Computed values

Crystal; Space group; System; Theory; Result
MgZnSSe; Pmm2; +0.8% biaxial strain in the (010) plane; DFT-PBEsol; "hole mass (harmonic mean over directions) 0.407 m_e; shear modulus (Hill average) 21.87 GPa; Young's modulus (Hill average) 58.43 GPa; energy relative to the unstrained cell 0.629 meV/atom; mean in-plane stress, positive in tension 0.777 GPa"
zinc-blende AlAs; F-43m; -; WC; hole mass (harmonic mean over directions) 0.231 m_e